Simulation summary

kesterite-type copper cadmium tin selenide
functional: r2SCAN+rVV10
net moment: 0.00 μB/atom

calcite-type iron borate
functional: r2SCAN
elongation of the equilibrium shape: 1
flatness of the equilibrium shape: 1.34
share of the equilibrium shape on its main form of face: 72 %
mean surface energy of the equilibrium shape: 0.88 J/m²
formation energy of a 5 nm particle: -2.048 eV per atom
sphericity of the equilibrium shape: 0.883

ScWN3 [R3c], interstitial Li
functional: r2SCAN
remark: may include the filling of a band
binding energy of one added Li atom: 0.06 eV
voltage for one added Li atom: 0.06 V

Sc-Zr-In compound ScZr₂In [P4/mmm]
functional: r2SCAN+rVV10
shear modulus: 42 GPa
Young's modulus: 109 GPa

Ta-Ru compound TaRu₂ [P3̄m1]
functional: r2SCAN
net moment: 0.00 μB/atom

Na₂BaGeO₄ [I4̄2m], (1 1 2)-oriented surface
functional: r2SCAN
surface energy: 0.93 J/m2

Ca₂Bi₂Se₅ (calcium bismuth selenide) [Pnma]
functional: r2SCAN+rVV10
energy of formation: -1.21 eV/atom

C14 Laves phase Mg₂Cu₃Si
functional: r2SCAN
elongation of the equilibrium shape: 1
flatness of the equilibrium shape: 1.02
share of the equilibrium shape on its main form of face: 42 %
mean surface energy of the equilibrium shape: 1.35 J/m²
formation energy of a 5 nm particle: -0.094 eV per atom
sphericity of the equilibrium shape: 0.96